- Zr3TiS4Se4, sheet: BLYP (remark: doubtful: it includes the strain energy of another functional's geometry) mixing energy relative to isostructural TiSSe and ZrSSe sheets 9.887 meV per atom
- S₄Se₄Ti₃Zr, nanosheet: HSE03 (remark: doubtful: it includes the strain energy of another functional's geometry) mixing energy relative to isostructural TiSSe and ZrSSe sheets 19.14 meV per atom